With rev-vdW-DF2, we obtain for the band of the Ge-H stretch of GeH bonded to two Si (one mode per cell) at the reacting site after the step Cl* + H* → HCl(g) (with both atoms from the first of two neighbouring top atoms that aren't dimerised (SiH-Cl and GeH-H); each site atom also has an outer H) on Si(001)-(2×1) slab with the remaining surface sites passivated by hydrogen (A_cell = 2.4 nm²) (remark: the product may have lower forms) a mean internuclear distance r of the bonds taking part in the stretch of 1.557 Å.